DFT results

Q: What does RPBE//r2SCAN+rVV10 give for the reaction F(g) → F(surface) on rearranged form of bare C54-TiSi2(001), after adsorbing 11.5 F per nm² (1.57 nm² cell) (remark: not checked against measurements; a rebuilt layer, which a real surface needn't reach)?
A: The coverage-averaged reaction energy, 0 → this coverage is -4.82 eV.

Task: estimate the r2SCAN+rVV10 result for the reaction 1/2 Br2(g) → Br(surface) on initially bare Rh(111), after adsorbing 12.1 Br per nm² (0.75 nm² cell) (remark: this method missed its lab check; a rebuilt layer, which a real surface needn't reach; r2SCAN+rVV10's magnetism here may be an artefact).
Answer: coverage-averaged reaction energy, 0 → this coverage -1.42 eV and average ΔE of reaction over the coverage range from 8.0 per nm² to the present coverage -0.56 eV

Q: What does RPBE//r2SCAN+rVV10 give for the reaction OH(surface) + HBr(g) → Br(surface) + H2O(g) on slab of GaN(0001) passivated with OH on ¾ of its uppermost Ga atoms and H2O on the remaining ¼, after one-for-one replacement of OH by Br to a coverage of 2.9 Br/nm² (cell area 1.05 nm²) (remark: not checked against measurements; a rebuilt layer, which a real surface needn't reach; the polar slab has an unscreened field; the starting surface has a lower form)?
A: The coverage-averaged reaction energy, 0 → this coverage is -0.65 eV and the average ΔE of reaction over the coverage range from 1.0 per nm² to the present coverage is -0.73 eV.

Task: estimate the HSE06//r2SCAN+rVV10 result for the reaction 1/2 F2(g) → F(surface) on Si(111):F with one F on every top-layer Si atom, plus 10.4 adsorbed F per nm² (cell area 1.15 nm²) (remark: r2SCAN+rVV10 missed its lab check on metals; a rebuilt layer, which a real surface needn't reach).
Answer: coverage-averaged reaction energy, 0 → this coverage -3.92 eV and average ΔE of reaction over the coverage range from 6.9 per nm² to the present coverage -4.21 eV